Task: estimate the DFT-HSE06 result for Cl₈GdLa₂₂O₃₂Th [P4mm].
Answer: computed E_gap 1.4 eV